Zr6CoSn2 (space group P-62m), Na substituting for Zr (13-fold site), site fraction 1/18 by MACE-MPA-0 (machine-learned potential) => substitution energy 1.73 eV
ordered In0.75Al0.25Sb (space group Pm), neutral antisite In on the Al sublattice, cell size N_atoms = 32 by GW (G0W0@r2SCAN) => calculated widest gap near the Fermi level 0.594 eV, calculated gap between filled and empty levels 0.594 eV
Tl2LiMnH6 (space group P-3m1) by rev-vdW-DF2 => formation energy 0.10 eV/atom
Ba3Ga2Ge2 (space group Immm), (010) surface, 10.0 Å film by WC => density of states within about 0.2 eV of the Fermi level 0.599 states/eV per atom
RbLaTl2I6 (space group R3), Cd substituting for Tl (site 1 of 2), 1 in 6 by PBEsol+D3(BJ) => net spin moment of the cell 1 μB, largest spin moment on one atom 0.468 μB
SrPd2SnAs (space group P4/nmm) by r2SCAN => lattice constant a 4.697 Å, lattice constant c 9.935 Å
Sc9SbGe6 (space group P-31m), far pair by HSE12 (remark: doubtful: it includes the strain energy of another functional's geometry) => interaction energy of the pair (negative for attraction) 0.420 eV
AlSiS3 (space group P-31m) by PBEsol => formation energy -0.82 eV/atom
Sr3VN3 (space group Cmcm) by DD-RSH-CAM => calculated widest gap near the Fermi level 2.382 eV, calculated gap between filled and empty levels 2.382 eV
LuFe4Al8 (space group I4/mmm), neutral Fe vacancy, cell size N_atoms = 26 by HSE06 => density of states within about 0.4 eV of the Fermi level 0.308 states/eV per atom, spin polarisation near the Fermi level -25.33 %, net spin moment of the cell 15.81 μB, largest spin moment on one atom 2.668 μB
Sc6ZnBi2 (space group P-62m) by r2SCAN+D3(BJ)-ATM+SOC => density of states within about 0.2 eV of the Fermi level 1.216 states/eV per atom
Na2ZnPH (space group P21/m), (100) surface, 6.0 Å film by r2SCAN => electron affinity 1.00 eV
(001)-oriented gallium antimonide surface (space group P42/mnm), t_film = 8.7 Å by HSE06 => ionization energy 5.17 eV; vs measured: GaSb (F-43m): ionisation energy = 4.71 eV (photothreshold)
(100)-oriented ReGa3 surface (space group P42/mnm), t_film = 16.2 Å by r2SCAN => density of states within about 0.2 eV of the Fermi level 0.456 states/eV per atom
(010)-oriented Y6Rh5Cu surface (space group Cmmm), t_film = 14.3 Å by N12 => calculated band gap 0.00 eV
(010)-oriented η-AuSn4 surface (space group Ccce), t_film = 17.6 Å by vdW-DF-C09 (remark: doubtful: it includes the strain energy of another functional's geometry) => surface energy 0.70 J/m2
VW2B2 (space group P4/mbm), Hf substituting for V, 1 in 6 by r2SCAN => substitution energy 1.50 eV
Mg2MnI3Br3 (space group P1) by r2SCAN+SOC (remark: doubtful) => mean electron effective mass 1.71 m_e
CrV2WN4 (space group P-6m2), neutral N vacancy (next to 3 Cr and 3 V), relative to the pure elements, supercell of 32 atoms by r2SCAN => formation energy 2.13 eV
(100)-oriented ordered Cd0.2Hg0.4Zn0.4Se surface (space group I-4m2), t_film = 6.3 Å by r2SCAN => surface energy 0.33 J/m2
Tl2MnSnCl6 (space group R-3), (11-20) surface, 11.1 Å film by BEEF-vdW (remark: not the ground state) => calculated band gap 1.71 eV
Zr3Se4Te2 (space group C2/m), free-standing 2D crystal, layer count 1 by HSE06+D3(BJ) => calculated band gap 0.49 eV
Pt3Ni, (100) slab, approx. thickness 8 Å, Co instead of the outermost Ni by WC => net magnetic moment 0.50 μB/atom
Ba2SrAg (space group Pnma) by MACE-MPA-0 (machine-learned potential) => volume 47.0 Å³/atom